DFT results

formula; case; functional; remark; result
hydrogen–lanthanum neutral-atom pair in isolation; lowest potential curve found, separated-atom asymptote set to zero; scalar-relativistic ωB97M-V; not checked against measurements; "E_int at R = 0.05 Å 10547.0 eV; E_int at R = 0.07 Å 6577.7 eV; E_int at R = 0.1 Å 3815.1 eV; E_int at R = 0.125 Å 2649.5 eV; E_int at R = 0.15 Å 1946.0 eV; E_int at R = 0.2 Å 1163.8 eV"
lithium–gold neutral-atom pair in isolation; lowest potential curve found, separated-atom asymptote set to zero; scalar-relativistic Hartree-Fock; not checked against measurements; "E_int at R = 0.4 Å 747.4 eV; E_int at R = 0.45 Å 536.3 eV; E_int at R = 0.5 Å 393.0 eV; E_int at R = 0.6 Å 223.3 eV; E_int at R = 0.7 Å 134.4 eV; E_int at R = 0.8 Å 83.71 eV"
zinc–tungsten neutral-atom pair in isolation; lowest potential curve found, separated-atom asymptote set to zero; scalar-relativistic CCSD(T); "not checked against measurements; lacks spin-orbit coupling, which matters here"; "E_int at R = 1.8 Å 5.269 eV; E_int at R = 2 Å 1.807 eV; E_int at R = 2.2 Å 0.245 eV; E_int at R = 2.4 Å -0.371 eV"
boron–sodium neutral-atom pair in isolation; lowest potential curve found, separated-atom asymptote set to zero; scalar-relativistic PBE0; not checked against measurements; "E_int at R = 2 Å -0.293 eV; E_int at R = 2.2 Å -0.778 eV"
boron–nickel neutral-atom pair in isolation; lowest potential curve found, separated-atom asymptote set to zero; scalar-relativistic CCSD(T); not checked against measurements; "E_int at R = 0.1 Å 9938.9 eV; E_int at R = 0.125 Å 6923.8 eV; E_int at R = 0.15 Å 5039.4 eV; E_int at R = 0.2 Å 2876.1 eV; E_int at R = 0.25 Å 1762.4 eV; E_int at R = 0.3 Å 1148.2 eV"
neutral V atom interacting with a second neutral V atom in vacuum; lowest potential curve found, separated-atom asymptote set to zero; scalar-relativistic PBE0; not checked against measurements; "E_int at R = 1.1 Å 28.42 eV; E_int at R = 1.2 Å 14.91 eV; E_int at R = 1.3 Å 6.956 eV; E_int at R = 1.4 Å 2.510 eV; E_int at R = 1.5 Å 0.486 eV; E_int at R = 1.6 Å -0.294 eV"
chlorine–calcium neutral-atom pair in isolation; lowest potential curve found, separated-atom asymptote set to zero; scalar-relativistic PBE0; not checked against measurements; "E_int at R = 1.6 Å 6.141 eV; E_int at R = 1.8 Å 0.052 eV; E_int at R = 2 Å -2.881 eV"
aluminum–titanium neutral-atom pair in isolation; lowest potential curve found, separated-atom asymptote set to zero; scalar-relativistic ωB97M-V; not checked against measurements; "E_int at R = 1 Å 71.18 eV; E_int at R = 1.1 Å 45.83 eV; E_int at R = 1.2 Å 29.43 eV; E_int at R = 1.3 Å 19.26 eV; E_int at R = 1.4 Å 12.74 eV; E_int at R = 1.5 Å 8.556 eV"
neutral Zr atom interacting with a second neutral Zr atom in vacuum; lowest potential curve found, separated-atom asymptote set to zero; scalar-relativistic Hartree-Fock; "not checked against measurements; the basis may hold a barely bound electron too tightly"; E_int at R = 0.35 Å 6605.7 eV
strontium–rhodium neutral-atom pair in isolation; lowest potential curve found, separated-atom asymptote set to zero; scalar-relativistic Hartree-Fock; not checked against measurements; "E_int at R = 0.3 Å 10295.2 eV; E_int at R = 0.35 Å 6977.0 eV; E_int at R = 0.4 Å 4969.2 eV; E_int at R = 0.45 Å 3491.3 eV; E_int at R = 0.5 Å 2507.4 eV; E_int at R = 0.6 Å 1407.8 eV"
argon–zirconium neutral-atom pair in isolation; lowest potential curve found, separated-atom asymptote set to zero; scalar-relativistic r2SCAN; "not checked against measurements; r2SCAN's free Zr atom has a configuration that isn't the lowest in CCSD(T)"; "E_int at R = 2.8 Å 0.066 eV; E_int at R = 3 Å 0.009 eV"
phosphorus–copper neutral-atom pair in isolation; lowest potential curve found, separated-atom asymptote set to zero; scalar-relativistic LDA; not checked against measurements; "E_int at R = 1.1 Å 33.23 eV; E_int at R = 1.2 Å 20.02 eV; E_int at R = 1.3 Å 11.46 eV; E_int at R = 1.4 Å 5.814 eV; E_int at R = 1.5 Å 2.106 eV; E_int at R = 1.6 Å -0.277 eV"